BaSrPb2O6 (Pmn21), (211) surface | r2SCAN meta-GGA | surface energy: 0.97 J/m²
V3MoO6 (R3) | r2SCAN+U+rVV10 | formation energy: -2.37 eV per atom
barium indium selenide (BaIn₄Se₇) (Pmn2₁), (001) surface | r2SCAN+rVV10 | surface energy: 0.54 J/m²
MnN (F-43m) | r2SCAN meta-GGA | magnetic moment: 0.00 μB per atom
kyawthuite (BiSbO₄) | HSE06 hybrid DFT | formation energy: -1.34 eV per atom
MgCdSe2 (Pna21), temperature: 300 | derived from AMSET without the carriers' screening of phonons (r2SCAN's bands fitted to HSE06's, with spin-orbit coupling), and from the phonons' Boltzmann equation (r2SCAN) | peak figure of merit with electrons at 900 K for the lattice scaled from 300 K: 0.222
Cu₂CdSiTeS₃ (Pmn2₁) | HSE06 hybrid DFT | calculated least direct gap: 1.72 eV
Hf2NbAl (P4/mmm) | r2SCAN meta-GGA | volume: 19.5 Å³ per atom
barium copper antimonide (BaCuSb) (P6₃/mmc) | r2SCAN meta-GGA | magnetic moment: 0.00 μB per atom
Cr-Ga compound Cr₅Ga (Cmmm) | r2SCAN meta-GGA | formation energy: -0.03 eV per atom
lithium tantalum oxide (Li₇TaO₆) (R3), gap: HSE06, wavelength: 589, thickness: 500 | r2SCAN with independent particles and HSE06's gap, where absorption reaches 1 per μm (remark: by direct transitions alone, 0.23 eV above the indirect gap) | photon energy at which absorption reaches 1 per μm: 6.42 eV
silver zinc aluminum selenide (AgZn₂AlSe₄) (I-4) | HSE06 hybrid DFT | calculated band gap: 2.05 eV
lanthanum gadolinium oxide (La₂GdO₃) (P-3m1), (10-11) surface | r2SCAN meta-GGA | surface energy: 1.01 J/m²
LaGa2Al2 (I4/mmm) | r2SCAN meta-GGA | resistivity at 300 K of a square wire 8 nm wide in r2SCAN, with any correction for spin-orbit coupling: 27.7 μΩ cm | Drude lifetime of the electrons at 300 K in r2SCAN, with any correction for spin-orbit coupling: 8.5 fs | phonon-limited resistivity at 77 K by Ziman's formula: 3.41 μΩ cm | plasma energy in r2SCAN, with any correction for spin-orbit coupling: 5.28 eV | rise of the phonon-limited resistivity with temperature at 300 K in r2SCAN, with any correction for spin-orbit coupling: 0.362 % per K | ratio of the highest to the lowest resistivity by direction in r2SCAN, with any correction for spin-orbit coupling: 1.57
spinel CdIn₂S₄, (100) surface | r2SCAN+rVV10 | surface energy: 0.68 J/m²
Ti5N2 (C2/c), (510) surface | r2SCAN meta-GGA | work function: 4.12 eV